Crystal, Symmetry, Case, Theory, Remark, Result
Ge(100)-2×1 with the dangling bond of every dimer atom saturated by one I, -, "etch step (*Ge)2(*GeI)GeI + H2O(g) → (*Ge)2(*GeI)Ge(OH) + HI(g) (H2O replacing I), lateral cell size: 1.28 nm²", transition-state theory on rev-vdW-DF2//r2SCAN+rVV10, r2SCAN+rVV10 missed its lab check on barriers, log10 of the reaction rate per free site in s⁻¹ from the gas phase at 1 Torr and 25 °C -11.2; log10 of the reaction rate per free site in s⁻¹ from the gas phase at 1 Torr and 250 °C -5.7; log10 of the reaction rate per free site in s⁻¹ from the gas phase at 1 Torr and 600 °C -2.7; log10 of the rate constant in s⁻¹ for reaction from the adsorbed state at 25 °C -4.6; log10 of the rate constant in s⁻¹ for reaction from the adsorbed state at 250 °C 2.4
amorphous ternary oxide containing gallium and zinc in a mole ratio of 5 to 1, -, "O atom (bonded to 3 Ga; 3.52 Å from the defect) at an O vacancy holding one H (charge -1; as H on metal; the missing O was bonded to 2 Ga and 2 Zn; nearest metals Zn at 1.6 Å, Ga at 1.8 Å, Ga at 2.1 Å, Zn at 2.2 Å and Ga at 3.2 Å)", DFT (r2SCAN), "not checked against measurements; a learned potential made the glass; metals trap two of the electrons; without the cell's charged background, about 0.2 eV higher per unit of positive charge; with the core hole its sign may differ", "O 1s binding energy shift without final-state effects, relative to the O average in the defect-free film -0.04 eV; initial-state contribution to the O 1s binding energy shift, referenced to the same atom with no defect present 0.16 eV"
gas-phase proton-transfer reaction Ta(CH3)3Cl2 + HI → Ta(CH3)2Cl2I + CH4, -, -, transition-state theory with Eckart tunneling on PBE0-D3(BJ)//ωB97X-D3(BJ), the same calculation in ωB97M-V missed its lab check on rates, log10(k∞/cm³ molecule⁻¹ s⁻¹) at 100 °C -17.3; log10(k∞/cm³ molecule⁻¹ s⁻¹) at 200 °C -16.5; log10(k∞/cm³ molecule⁻¹ s⁻¹) at 300 °C -16.0; log10(k∞/cm³ molecule⁻¹ s⁻¹) at 400 °C -15.6
amorphous ternary oxide containing indium and gallium in a mole ratio of 3 to 1, -, "In atom (bonded to 6 O at 2.09 to 2.43 Å), undefected host, quenched structure no. 7", r2SCAN with semicore states, "such values missed their lab check, which had only other elements; a learned potential made the glass", quadrupole coupling constant C_Q of ¹¹⁵In -241 MHz
near-interfacial V_Ge center in a SiO2-on-Ge(001) stack, -, "3.4 Å into the Ge from interface 1, Ge coordination 4", HISS, one site in one model; not converged with the cell's size; the same calculation in HSE06 missed its lab check, U_eff (q = -2) 0.58 eV; U_eff (q = -3) 0.36 eV
MgO, No. 225, "nearest-neighbor Ga_Mg–B_Mg pair, charge +1, spin 1/2, about Cs symmetry, nucleus: O with 1 Ga at 1.96 Å and 4 Mg at 1.99 to 2.12 Å, 2.76 Å from the atom with the most spin, mean of 2 alike", r2SCAN on HSE06 geometries, this charge is never the stable one; in a test radical the isotropic part was over 25% off the all-electron value, Fermi contact hyperfine coupling a_iso of ¹⁷O -48.8 MHz; uniaxial hyperfine constant b of the oxygen-17 nucleus (A∥ = a + 2b) -4.82 MHz
"transfer of one iodine atom from AlI3* to the surface, leaving AlI2*, on F-modified RhAl(110) (Al/Rh-terminated, 11.9 preadsorbed F/nm²)", -, periodic surface cell of 1.01 square nanometres, harmonic transition-state theory on r2SCAN+rVV10//rev-vdW-DF2, "the same calculation in rev-vdW-DF2 missed its lab check on clean surfaces' barriers; the layer has a lower arrangement that the search missed; the saddle has no imaginary mode on a rigid slab; the surface itself rearranges; counts from the reactant's rearranged layer; may include a further rebuilding of the surface; any barrier to entering the layer is left out; may be too fast, as any rise to the separated fragments isn't counted", log10 of the unblocked reaction probability per gas-surface encounter at 300 °C (no blocking by the layer) 0.0
6-cation-layer unsupported (101) slab of anatase TiO2 (space group I41/amd), -, "2 Ga_Ti and 1 V_O in a bare 2×1 cell of 39 Å², dopants in the first subsurface cation layer", r2SCAN+rVV10, not checked against measurements; the k-mesh can miss a band edge, ionization energy (IE) on the side nearer the dopant atoms 7.64 eV; ionisation energy of the far face 7.73 eV; electron affinity Eea of the film face nearer the dopant atoms 4.92 eV; far-side electron affinity 5.00 eV; calculated bandgap energy (counting any surface states) 2.72 eV
rutile GeO2, No. 136, "Zn_Ge center, charge -1, spin 1/2, about D2h symmetry, nucleus: O with 2 Ge at 1.80 Å and 1 Zn at 2.02 Å, 2.02 Å from the atom with the most spin, mean of 2 alike", hybrid DFT (HSE06), -, principal component of A(¹⁷O) with the smallest absolute value 6.84 MHz; ¹⁷O A-tensor eigenvalue of intermediate magnitude 7.11 MHz; principal component of A(¹⁷O) with the largest absolute value 7.39 MHz; core-polarisation term of the isotropic ¹⁷O HFCC -0.21 MHz
α-quartz SiO2(0001) with 9.7 F per nm², -, "etch step (*O)SiF3 + CH3F(g) → *OCH3 + SiF4(g) (CH3F breaking the last Si-O back bond; once the site has reacted with 1 HF), 1.44 nm² cell", r2SCAN+rVV10, one edge is a state of the slab's back, "position of the slab's highest filled level prior to reaction, with the vacuum level set to zero -9.24 eV; slab LUMO energy vs. vacuum before the reaction step -2.67 eV"
bixbyite In2O3, Ia-3, "Tc on In's site, charge +2, spin 1, on the In site with 6 O at a mean 2.19 Å, about C2 symmetry, nucleus: In with 6 O at 2.15 to 2.34 Å, 3.4 Å from the atom with the most spin, mean of 2 alike", PBEsol on HSE06 geometries, the isotropic part lacks core polarization, Fermi contact hyperfine parameter a of ¹¹⁵In 137 MHz; ¹¹⁵In dipolar hyperfine coupling T (A∥ = A_iso + 2T) 1.97 MHz
HfO2, Pca21, "C on O's site next to F on O's site, charge +2, spin 1/2, on the O site with 3 Hf at a mean 2.10 Å and the O site with 3 Hf at a mean 2.10 Å, about C1 symmetry, nucleus: Hf with 7 O at 2.04 to 2.21 Å and 1 C at 2.85 Å, 2.85 Å from the atom with the most spin", DD-PBE0 on HSE06 geometries, the electron may be partly the host's own; the isotropic part lacks core polarization, ¹⁷⁷Hf isotropic hyperfine parameter a_iso 7.32 MHz; axial part (A∥ − A_iso)/2 of the ¹⁷⁷Hf hyperfine tensor 1.19 MHz
Cl dopant at the O site of amorphous In-Zn-O with cation ratio In:Zn = 1:3, -, "O site originally coordinated by three In (2.08, 2.11, 2.35 Å) and one Zn (2.15 Å)", hybrid DFT (HSE06), a learned potential made the glass; not checked against measurements; one site in one model; includes a lasting rearrangement of the glass, "Fermi level, counted upwards from the conduction band minimum, at which the ion takes two electrons and parts into a neutral O vacancy and a distant ion (charge +1) 0.36 eV"
second transition state in the aqueous oxidation of the Si-Si bond of SiF3-SiF3 (a cluster model of silicon) by H2O2, -, "extra explicit H2O: 3, etchant: 1 mol/L, reaction type: multistep oxidation", ωB97M-V/SMD//B3LYP-D4, -, Wiberg bond index (WBI) for the Si-Si bond to the departing group 0.84; IAO partial charge of the central Si 1.61 e; intrinsic atomic orbital (IAO) charge of the departing silicon 1.61 e
clean (110)-oriented GaAs surface, -, "surface As atom (bonded to 3 Ga, and to Si of the adsorbate; 0.3 Å below the adsorbate-free surface's top heavy atom) beside the adsorbed product of the step SiH3(NiPr2) → SiH3* + NiPr2*, adsorbate coverage of 0.74 per nm²", PBEsol ΔSCF on r2SCAN+rVV10 geometries, "its lab check passed, but had no case like this; the product may have lower forms", EB(As 3d5/2) − EB(substrate As 3d5/2) 0.29 eV
NbAs, No. 109, "isolated 0.69 nm thick (100) slab, 4-layer slab", DFT (r2SCAN), "magnetic here, unlike the bulk, perhaps spuriously; functionals differ widely on its moments; another spin state competes", "electronic density of states at the Fermi energy, N(EF) 0.547 states/(eV atom)"
"rearranged a-Si3N4 with F and NH, after exchanging 5.2 N per nm² for 3 F each", -, "reaction N(surface) + 3 HF(g) → 3 F(surface) + NH3(g), in-plane supercell area: 1.16 nm2", HSE06//r2SCAN+rVV10, "not checked against measurements; a rebuilt layer, which a real surface needn't reach; its edge-sharing tetrahedra may be unusually reactive; one patch of a glass that a learned potential made", "coverage-averaged reaction energy, 0 → this coverage -3.42 eV; mean energy change of the reaction on going from 3.4 nm⁻² to this coverage -3.14 eV"
"P21/c ZrO2 with 6.25% of the cations replaced by La, charge-balanced by O vacancies at 1.56% site concentration", -, "εxx = εyy = -2% referred to the polar phase's (001) plane, this phase's own lowest-energy orientation, one SQS realization, Zr30La2O63", HSE06 on r2SCAN+rVV10 geometries, not checked against measurements, energy above the polar Pca2_1 film -20.9 meV per formula unit
pristine (0001) facet of hexagonal-phase La2O3, -, "surface O atom (bonded to 4 La; 0.7 Å below the adsorbate-free surface's top heavy atom) beside intact adsorbed acetylacetone (enol), adsorbate coverage of 0.83 per nm²", r2SCAN ΔSCF on r2SCAN+rVV10 geometries, "its lab check passed, but had no case like this; the substrate's O line converged slowly; at best metastable, as a reacted form is lower; a little less sure, as it converged slowly", EB(O 1s) − EB(substrate O 1s) -0.11 eV; screening component of the substrate-referenced oxygen 1s binding-energy shift 0.11 eV
clean anatase TiO2(101) surface, -, "ordered monolayer of the carboxylic acid C8H8O2 (R-COOH → RCOO* + H*, R = benzyl, H* on a surface anion), 1-molecule cell, 2.58 molecules/nm²", BEEF-vdW on rev-vdW-DF2 geometries, this kind of calculation missed its lab check; such changes were mostly too negative, WF shift vs. uncoated substrate (flat-band vacuum-level step) -1.23 eV
HI on a tetragonal MoSi2(110) surface terminated by both Mo and Si atoms, -, -, detailed balance with unit sticking on rev-vdW-DF2, this method missed its lab check on binding energies, log10 k_des (s⁻¹) at 200 °C 6.7; log10 k_des (s⁻¹) at 300 °C 8.0; log10 k_des (s⁻¹) at 400 °C 9.0
diffusion of the pair of substitutional P and a vacancy on Ni sites along the Σ3 (112)[1-10] symmetric tilt grain boundary in CsCl-type NiAl, -, -, RPBE, not checked against measurements; a path might leave an antisite behind; may depend on the cell's width; a lower path may exist, "diffusion barrier along [1-10] 2.33 eV; lowest activation energy for migration along the boundary minus that in the bulk 0.51 eV; migration barrier in the easiest direction minus the bulk's, plus the segregation energy -0.54 eV"
"loss of one H atom from adsorbed C2H5 to the Hf/N-terminated HfN(100) surface, leaving C2H4* and H*", -, -, harmonic transition-state theory on r2SCAN+rVV10//rev-vdW-DF2, the same calculation in rev-vdW-DF2 missed its lab check on barriers, "log10 of the forward rate constant in s⁻¹ at 200 °C 1.3; log10 of the forward rate constant in s⁻¹ at 300 °C 3.4; log10 of the forward rate constant in s⁻¹ at 400 °C 4.9; 300 °C reverse rate constant per site at unit coverages, log10(k/s⁻¹) 3.0"
alpha-Al2O3, R-3c, "Mo on Al's site, charge 0, spin 3/2, about C3 symmetry, nucleus: Al with 6 O at 1.84 to 2.02 Å, 2.7 Å from the atom with the most spin", hybrid DFT (HSE06), -, ²⁷Al nuclear quadrupole coupling constant (NQCC) 3.74 MHz; nuclear quadrupole coupling asymmetry η 0.00; Voronoi spin population of the atom 0.005 electrons; net s-electron spin within the atom's projector augmented-wave sphere -0.001 electrons; spin-up minus spin-down p occupation in the atom's PAW sphere -0.001 electrons; d contribution to the site's PAW-sphere spin magnetisation 0.001 electrons